crystal & symmetry & case & method & result \\
\hline
GaAl4P5 & I-4m2 & on the lattice of GaAl4As5 & DFT (r2SCAN) & lowest ω_opt(Γ) (< 0 if imaginary) 91.85 cm-1; mean electronic dielectric constant ε_∞ 8.021; n_avg (long-wavelength limit, mean over directions) 2.832; n_e − n_o -0.009 \\
SrCdSi & P6_3/mmc & at the lattice parameters of SrZnSi & PET-OMat-S (machine-learned potential) & lowest ω_opt(Γ) (< 0 if imaginary) 75.28 cm-1 \\
GeSiCSn & P-4m2 & - & DFT (PBEsol) & lowest ω_opt(Γ) (< 0 if imaginary) 41.90 cm-1 \\
ordered CdSiP0.5Sb0.5As & C2 & -1% [010] uniaxial strain & PET-MAD-S 1.6 (machine-learned potential) & lowest ω_opt(Γ) (< 0 if imaginary) 49.07 cm-1 \\
Sc3AuIn2 & P4/mmm & - & PET-OMat-S (machine-learned potential) & lowest ω_opt(Γ) (< 0 if imaginary) 57.49 cm-1 \\
Sc3Se2S2 & C2/m & - & SevenNet-l3i5 (machine-learned potential) & lowest ω_opt(Γ) (< 0 if imaginary) 81.25 cm-1 \\
B1 indium nitride & - & shear strain of +4.5% between the [110] and [001] directions & hybrid DFT (HSE06) & lowest ω_opt(Γ) (< 0 if imaginary) 277.8 cm-1 \\
NaScSe2 & I-42d & - & DFT (PBEsol) & lowest ω_opt(Γ) (< 0 if imaginary) 54.93 cm-1; mean electronic dielectric constant ε_∞ 5.014; n_avg (long-wavelength limit, mean over directions) 2.239; n_e − n_o -0.089 \\